[DFT-HSE06] zinc-blende Si0.5Ge0.5, B_Ge–v_Si pair, an ordered alloy, charge 0, spin 1/2, about Cs symmetry, nucleus: Si with 4 Ge at 2.40 to 2.41 Å, 2.4 Å from the atom with the most spin, mean of 2 alike (remark: the isotropic part lacks core polarization): principal ²⁹Si hyperfine value (smallest in size) = -2.65 MHz, principal ²⁹Si hyperfine value (middle in size) = -4.89 MHz, principal ²⁹Si hyperfine value (largest in size) = -16.5 MHz
[DFT-r2SCAN] amorphous InGaZnO_x (In/Ga/Zn molar ratio 3/1/2), Zn atom (bonded to 4 O; 3.32 Å from the defect) at interstitial H (charge -1; as a hydroxyl; nearest metals Zn at 2.5 Å, Ga at 2.9 Å, In at 2.9 Å, Ga at 2.9 Å and In at 3.0 Å) (remark: such values missed their lab check; a learned potential made the glass; it may ionize in a larger cell; metals trap two of the electrons, and in HSE06 such forms are almost never as stable as charge +1): quadrupole coupling C_Q of ⁶⁷Zn = 32.6 MHz, field-gradient asymmetry η = 0.24
[r2SCAN+rVV10] polar o-Hf0.5Zr0.5O2 with 6.25% of the cations replaced by Ge, zero stress, single Hf15Zr15Ge2O64 SQS cell, homogeneous polarization switching with polar and spacer layers interchanged: mean travel of the anions relative to the cations = 0.478 Å, effective charge of an anion over its travel = -1.93 e
[DFT-r2SCAN] rutile tin(IV) oxide, Al_Sn–F_O pair, charge 0, atom: Al with 5 O at 1.83 to 1.93 Å and 1 F at 2.25 Å, part of the defect: Bader charge of Al (ground state) = 2.52 e
[RPBE on PBEsol geometries] Al (aluminium) [Fm-3m], N_i at the 1/2⟨110⟩ 60° dislocation, b = 1/2⟨110⟩, ξ ∥ ⟨110⟩, (111) glide plane, defect repeated periodically every 8.5 Å along the line (remark: the same calculation in r2SCAN missed its lab check): binding energy to the dislocation (positive if they attract) = 0.29 eV
[HSE06 + Boltzmann transport with a constant mean free path] Cu2Al3 [P-3m1], r²SCAN geometry (remark: not checked against measurements): transverse orbital magnetoresistance Δρ/ρ (averaged over three axes, with field times mean free path at 100 T nm) = 0.99 %, transverse orbital magnetoresistance Δρ/ρ (averaged over three axes, with field times mean free path at 1000 T nm) = 28 %, longitudinal orbital magnetoresistance Δρ/ρ (averaged over three axes, with field times mean free path at 100 T nm) = 0.52 %, longitudinal orbital magnetoresistance Δρ/ρ (averaged over three axes, with field times mean free path at 1000 T nm) = 16 %
[optB88-vdW//rev-vdW-DF2] dissociation of adsorbed CH2C(C)C(C)CH2O into adsorbed CH2C(C)C(C)CH2 and O on Ru(0001) (remark: the same calculation in rev-vdW-DF2 missed its lab check): activation barrier from the adsorbed reactant = 0.44 eV
[rev-vdW-DF2] Si3H8(ads) → SiH3SiH2(ads) + SiH3(ads) on Si-terminated t-WSi2(112): Si-Si distance in the transition state (breaking bond) = 2.59 Å, magnitude of the transition state's imaginary frequency (rigid slab) = 161 cm-1, net Bader charge on the adsorbate in the transition state = 0.03 e, zero-point correction to the forward barrier = -0.04 eV
[ωB97M-V//ωB97X-D3(BJ)] gaseous InMe2(NH2), name: amidodimethylindium: change in the cation's energy on relaxing from the neutral's geometry = -0.73 eV
[LAK on r2SCAN geometries] amorphous InGaZnO4 of low density (5.24 g/cm³), O atom (bonded to 1 In, 1 Ga and 1 Zn at 1.85 to 2.11 Å), defect-free, quenched sample 7 (remark: such values missed their lab check; a learned potential made the glass): quadrupole coupling C_Q of ¹⁷O = 4.67 MHz
[ωB97M-V//r2SCAN+rVV10] non-crystalline HfO2 with 6.7 surface OH groups per square nanometer, reaction [C4H10N]* + HfCp(NMe2)3 → NMe2* + [C4H10N]Hf(C5H5)(NMe2)2 (HfCp(NMe2)3 = (cyclopentadienyl)tris(dimethylamido)hafnium) at a full inhibitor layer of butylamine (bound by BuNH2 + OH* → C4H10N* + H2O; 4.2 per nm²), less one molecule per cell,, slab cell with a surface area of 1.19 nm² (remark: not checked against measurements; in the adsorbed product the ligand only bridges to the surface; one patch of a glass that a learned potential made): reaction energy (from the separated reactants to the adsorbed products) = -0.31 eV
[r2SCAN+rVV10] a bilayer of WSSe (S-W-Se from the bottom) on WSSe (Se-W-S from the bottom) in AbA BcB stacking, sites lettered from the bottom, anions in capitals, doped by two symmetric gates, carriers at 300 K, atoms held fixed (remark: not checked against measurements): share of the carriers on layer 1 from the bottom with 3×10¹³ holes per cm² = 0.47, share of the carriers on layer 2 from the bottom with 3×10¹³ holes per cm² = 0.53, share of the carriers on layer 1 from the bottom with 1×10¹³ holes per cm² = 0.47, share of the carriers on layer 2 from the bottom with 1×10¹³ holes per cm² = 0.53, share of the carriers on layer 1 from the bottom with 0.3×10¹³ holes per cm² = 0.47, share of the carriers on layer 2 from the bottom with 0.3×10¹³ holes per cm² = 0.53
[PBE0-D3(BJ)//ωB97X-D3(BJ)] gas-phase negative ion formation via e⁻ + MoCl2I → MoCl2⁻ + I (remark: not checked against measurements): thermochemical threshold energy at 0 K = 0.29 eV
[r2SCAN+rVV10] Ti adatom on free-standing single-layer 1T-PtSe2 with a V_Pt monovacancy, adsorption site on approach from below (remark: this method missed its lab check; the atom pulls one of the sheet's from its place): height above the sheet's mid-plane = -1.27 Å
[CCSD(T)//ωB97X-D3(BJ)] gas-phase dissociative electron attachment e⁻ + ZnMeCl → ZnCl + CH3⁻ (remark: not checked against measurements): thermochemical threshold energy at 0 K = 3.25 eV
[CCSD(T)//PBE0-D3(BJ)] gas-phase reaction GeH3(iBu) → GeH2 + isobutane (remark: not checked against measurements): reaction enthalpy at 298 K = 132.4 kJ/mol
[PBEsol ΔSCF on r2SCAN+rVV10 geometries] hydroxylated wurtzite ZnO(10-10), with 3.0 terminal OH, 3.0 bridging OH and 3.0 H2O per nm², surface Zn atom (bonded to 4 O; 1.6 Å below the surface's top heavy atom; one of 8 alike): core-level Zn 2p3/2 binding-energy shift (relative to the substrate's own line) = 0.33 eV
[r2SCAN-D4//ωB97X-D3(BJ)] gas-phase dissociative electron attachment e⁻ + TeCl(NHMe) → Te(NHMe) + Cl⁻ (remark: not checked against measurements): thermochemical threshold energy at 0 K = -0.81 eV
[DFT-r2SCAN] Σ99 (771)/[1-10] symmetrical tilt grain boundary in face-centered cubic rhodium (remark: not checked against measurements; a lower structure may exist; may depend on the cell's size): work of separation = 4.15 J/m²
[r2SCAN on HSE06 geometries] α-quartz SiO2 [P3221], Mg on Si's site next to N on O's site, charge +1, spin 1, about C1 symmetry, nucleus: N with 1 O at 1.25 Å and 1 Si at 1.93 Å, part of the defect and with the most spin: quadrupole coupling eQVzz/h of ¹⁴N = 3.06 MHz, net spin on the atom (in its Voronoi cell) = 1.359 electrons
[r2SCAN on r2SCAN+rVV10 geometries] non-crystalline Al2O3 carrying 7.2 OH per nm² of surface, surface O atom (bonded to H and 2 Al; donating an H bond to O; 2.6 Å below the adsorbate-free surface's top heavy atom) beside intact adsorbed HfBr4, coverage = 0.90/nm2 (remark: one small patch, and a learned potential made the glass; the surface is metastable, as it has a lower form; a bond of the surface opens): Bader charge of O (ground state) = -1.54 e, Bader charge of O (with the core hole, counting its charge) = -0.92 e
[DFT-PBEsol] anatase TiO2 with 5 Sn for Ti in 8 formula units, one quasi-random cell, stress-free (remark: the same calculation in r2SCAN+rVV10 missed its lab check; these methods wrongly put other TiO2 phases below rutile): energy relative to the rutile phase = 86.7 meV per formula unit
[PBEsol + Landauer transport] the C54 TiSi2(001) / one sheet of graphene / bcc Mo(110) junction, listed from the bottom up, matched at 7:28:21 surface cells, strained by up to 2.9%, each crystal's close-packed rows turned from the last one's by 7° then 4°, with a the shortest axis and c the longest, taking the sheet's zigzag rows (remark: the same calculation in r2SCAN missed its lab check on sharp joins of pure metals; an idealized interface): specific resistance = 4.30 fΩ m², mean electron reflection probability (incident from the lower TiSi2) = 66.1 %, mean electron reflection probability (incident from the upper Mo) = 85.7 %, Landauer conductance per area = 0.1763 ×10¹⁵ S/m²
[binary-encounter-Bethe (BEB) theory on Hartree-Fock orbitals with an ωB97M-V threshold] gaseous Al(CF3)Cl, name: chloro(trifluoromethyl)aluminium (remark: not checked against measurements): total electron-impact ionization cross section at 70 eV = 9.51 Å², total electron-impact ionization cross section at 100 eV = 9.64 Å², total electron-impact ionization cross section at 200 eV = 8.17 Å², total electron-impact ionization cross section at 500 eV = 5.09 Å², total electron-impact ionization cross section at 1000 eV = 3.17 Å²
[DFT-r2SCAN] amorphous InGaZnO_x (In/Ga/Zn molar ratio 2/1/2), Zn atom (bonded to 4 O; 3.33 Å from the defect) at interstitial H (charge -1; as a hydroxyl; nearest metals In at 2.6 Å, In at 2.6 Å, Zn at 2.7 Å, Zn at 2.8 Å and Zn at 3.0 Å) (remark: not checked against measurements; a learned potential made the glass; it may ionize in a larger cell; metals trap two of the electrons, and in HSE06 such forms are almost never as stable as charge +1; includes a lasting rearrangement of the glass; without the cell's charged background, about 0.2 eV higher per unit of positive charge; with the core hole its sign may differ): initial-state Zn 1s binding-energy shift (relative to its element's mean in the defect-free film) = 0.12 eV, initial-state Zn 1s binding-energy shift (relative to the same atom without the defect) = 0.05 eV
[r2SCAN+rVV10] antipolar orthorhombic (Pbca) Hf0.5Zr0.5O2 with Ti on 6.25% of the cation sites, clamped to the polar phase's (001) plane at +1% biaxial strain, in its own lowest orientation, one quasi-random Hf15Zr15Ti2O64 cell (remark: not checked against measurements): shortest edge of the pseudocubic cell = 4.954 Å, middle edge of the pseudocubic cell = 5.069 Å, longest edge of the pseudocubic cell = 5.295 Å
[PBE0-D3(BJ)] gas-phase reaction SiH2(NMe2)2 + NH3 → SiH(NH2)(NMe2)2 + H2 (remark: not checked against measurements; the barrier from the reactants' complex may be much higher): activation enthalpy at 298 K (one step, from separated reactants) = 126.8 kJ/mol, activation entropy at 298 K and 1 bar (one step, from separated reactants) = -165 J/(mol K)
[RPBE//rev-vdW-DF2] the reaction SiI* + H* → HI* + Si* on Ru/Si-terminated CsCl-type RuSi(110) (remark: not checked against measurements): reaction energy (each species adsorbed separately) = 1.43 eV
[r2SCAN+rVV10//rev-vdW-DF2] the reaction TiBr4* + AlH2* → AlH2Br* + TiBr3* on Al-terminated γ-TiAl(110) (remark: this method puts whole depositions too far uphill; a bond is so stretched that an adsorbate may be little more than its pieces; the energy of spin polarization is rev-vdW-DF2's; the slab's lower magnetic state isn't used): reaction energy (each species adsorbed separately) = -0.14 eV
[ωB97X-D3(BJ)] gaseous TaCl2Br2⁻, triplet, anion of: dibromodichlorotantalum: Hirshfeld charge on the Ta atom = 0.28 e, Hirshfeld charge on each Cl atom = -0.31 e, Hirshfeld charge on each Br atom = -0.32 e, Hirshfeld spin population on the Ta atom = 1.57, Hirshfeld spin population on each Cl atom = 0.10, Hirshfeld spin population on each Br atom = 0.11
[ωB97M-V/SMD//B3LYP-D4] transition state in the aqueous oxidation of the Ge-Ge bond of Ge(SiH3)2(OH)-GeH3 (a cluster model of SiGe) by HO2⁻, 3 further explicit waters, etchant at 1 mol/L, one-step oxidation; at this point: 2 Ge-O bonds form, Ge-Ge breaks, O-O breaks and H transfer: Ge-Ge Wiberg bond order (bond to the leaving group) = 0.60, intrinsic atomic orbital charge on the central Ge = 0.58 e, intrinsic atomic orbital charge on the leaving Ge = 0.13 e, Ge-O Wiberg bond order (forming bond) = 0.57
[r2SCAN+rVV10 with HSE06 band edges] cubic aluminium antimonide, O_Sb center, at the chemical-potential limit giving the lowest formation energy, Δμ(O) = -5.61 eV, Δμ(Sb) = -0.48 eV (elemental references) (remark: not checked against measurements): formation energy with Fermi level at valence band top (charge +1) = 3.15 eV, formation energy with Fermi level at valence band top (charge 0) = 3.78 eV, formation energy with Fermi level at valence band top (charge -1) = 4.47 eV, formation energy with Fermi level at valence band top (charge -2) = 6.31 eV, formation energy with Fermi level in mid gap = 3.59 eV